DFT results

Compound & Space group & System & Functional & Remark & Result \\
\hline
Co3PdNi2 & P3m1 & (11-20) surface, 7.6 Å film & DFT-PBEsol & - & density of states within about 0.2 eV of the Fermi level 1.147 states/eV per atom; spin polarisation near the Fermi level -74.80 %; largest spin moment on one atom 1.992 μB \\
rhombohedral Ir-Pt-Sn compound IrPt2Sn4 (11-20) surface & R-3m & d_slab = 10.6 Å & DFT-r2SCAN & - & density of states within about 0.2 eV of the Fermi level 0.448 states/eV per atom \\
trigonal Sn2Pt3SSe9 & P3m1 & neutral point defect Va_Se (site 7 of 9), pure-element reservoirs, 45-atom supercell & r2SCAN+D3(BJ) & - & defect formation energy 1.5 eV \\
hexagonal Zr-Rh-Bi compound Zr6RhBi2 & P-62m & point defect Ag_Bi, 1 out of 6 & r2SCAN+rVV10 & - & density of states within about 0.4 eV of the Fermi level 0.863 states/eV per atom \\
monoclinic CdZnO2 (cadmium zinc oxide) & Cm & neutral point defect Va_Cd (site 2 of 4), 32 atoms per supercell & DFT-HSE06 & - & computed widest gap near the Fermi level 0.754 eV; computed gap between filled and empty levels 0.169 eV; net spin moment of the cell 2 μB; largest spin moment on one atom 0.542 μB \\
trigonal LaYCN2O2 & P3m1 & - & DFT-r2SCAN & - & lattice constant a 3.858 Å; lattice constant c 8.302 Å \\
tetragonal SrGaN (strontium gallium nitride) & P4/nmm & (100) facet, d_slab = 9.4 Å & mBEEF & doubtful: it includes the strain energy of another functional's geometry & surface energy 0.9 J/m² \\
tetragonal Ta-Pd-Cu compound TaPd2Cu & I4/mmm & neutral point defect Va_Pd, pure-element reservoirs, 32-atom supercell & DFT-PBEsol & - & defect formation energy 2.8 eV \\
ScAuGa & P63/mmc & - & WC & - & density of states within about 0.2 eV of the Fermi level 0.641 states/eV per atom \\
tetragonal Rh-Co-Al compound Rh2CoAl3 & P4/mmm & - & MACE-MPA-0 (machine-learned potential) & - & energy of formation -0.9 eV per atom \\
hexagonal Nb2Fe3Si (niobium iron silicide) & P63/mmc & point defect Mo_Fe, 1 out of 18 & DFT-PBEsol & doubtful & density of states within about 0.4 eV of the Fermi level 1.008 states/eV per atom; spin polarisation near the Fermi level -4.81 %; net spin moment of the cell 0.808 μB; largest spin moment on one atom 1.609 μB \\
Ti4InBiN2 & P-6m2 & - & r2SCAN+SOC & doubtful: it includes the strain energy of another functional's geometry & energy of formation -1.1 eV per atom \\